compound  symmetry  system  functional  remark  Pt-rich equilibrium activation enthalpy of diffusion via V_Al, with its most stable site as the zero of energy [eV]  Al-rich equilibrium activation enthalpy of diffusion via V_Al, with its most stable site as the zero of energy [eV]
platinum dialuminide  Fm-3m  solute Sb atoms, element-rich limits at μi = μi(pure element) or where a vacancy formation energy reaches zero, other compounds neglected  optB86b-vdW on r²SCAN geometries  the same calculation in r2SCAN missed its lab check  1.86  4.46